Relaxed structures from a DFT study of the gas-phase protolysis Nb(CH3O)Cl4 + CH3OH → Nb(CH3O)2Cl3 + HCl

They can include metastable forms and fragments. Learned potentials proposed many of the starting structures.

The reactants' complex (2 C, 4 Cl, 7 H, 1 Nb and 2 O atoms, singlet), relaxed in ωB97X-D3(BJ):
16
pbc="F F F"
Nb 0.208 0.546 -0.191
C 0.265 0.172 -3.288
H 1.238 0.155 -3.8
H -0.164 -0.842 -3.242
H -0.425 0.855 -3.804
O 0.456 0.634 -1.968
Cl -1.978 1.444 -0.126
Cl 1.039 2.622 0.412
Cl 2.196 -0.457 0.475
Cl -0.761 -1.597 -0.429
C -0.157 -0.887 2.826
H 0.916 -1.104 2.81
H -0.477 -0.643 3.849
H -0.717 -1.746 2.431
O -0.362 0.267 1.987
H -1.275 0.581 2.059
